Simulation summary

According to r²SCAN, S-site Se in MnNi3S4 (P-43m) (1 in 16) has a N(E) within ~0.4 eV of EF of 0.562 states/eV per atom.
According to r²SCAN, the (100) surface of Cs3PtO4 (I4/mmm) (16.8 Å film) has an E_vac − EF of 4.26 eV.
At the r2SCAN+rVV10 level, FeMn3P2 (Pm) (remark: doubtful) shows a largest local magnetic moment (spin contribution) of 3.610 μB.
According to LDA, Si substituting for Bi (site 2 of 2) in SrPdBi2O6 (R3) (1 in 8) (remark: doubtful: the moment doesn't fit the electron count, so bands are partly filled on this k-mesh) has a net μ_spin per cell of 0.863 μB and a largest local magnetic moment (spin contribution) of 0.129 μB.